Compound & Symmetry & Functional & Result \\
\hline
VMgP$_2$O$_7$ & P$\bar{1}$ & r2SCAN+U & average vanadium spin moment with its induced spin polarisation included 3 μ_B \\
V$_3$ICl$_7$ & P3m1 & r2SCAN & average vanadium spin moment with its induced spin polarisation included 2.3 μ_B \\
Mn2CrF6 & P42/mnm & r2SCAN+U & average manganese spin moment with its induced spin polarisation included 5 μ_B; average chromium spin moment with its induced spin polarisation included 4 μ_B \\
PtNiY$_2$O$_6$ & P2$_1$/c & r2SCAN+U & average nickel spin moment with its induced spin polarisation included 2 μ_B \\
ScFe$_2$Ba$_3$O$_9$ & P$\bar{3}$m1 & r2SCAN & average iron spin moment with its induced spin polarisation included 3.49 μ_B \\
Fe$_2$Sr$_3$O$_5$Cl$_2$ & I4/mmm & r2SCAN & average iron spin moment with its induced spin polarisation included 4.61 μ_B \\
MnTl$_2$Cl$_6$ & Fm$\bar{3}$m & r2SCAN+U+rVV10 & average manganese spin moment with its induced spin polarisation included 3 μ_B \\
MnBi$_3$S$_6$ & P2$_1$/m & r2SCAN & average manganese spin moment with its induced spin polarisation included 4 μ_B \\
CrMg$_2$SbO$_6$ & P2$_1$/m & r2SCAN+U & average chromium spin moment with its induced spin polarisation included 3 μ_B \\
CrGaF$_5$ & C2/c & r2SCAN+U & average chromium spin moment with its induced spin polarisation included 4 μ_B \\
RuRhNiO$_6$ & P$\bar{3}$1c & r2SCAN & average nickel spin moment with its induced spin polarisation included 1.72 μ_B; average rhodium spin moment with its induced spin polarisation included 1.59 μ_B; average ruthenium spin moment with its induced spin polarisation included 2.69 μ_B \\
α-MnSO$_4$ & - & r2SCAN+U & average manganese spin moment with its induced spin polarisation included 5 μ_B \\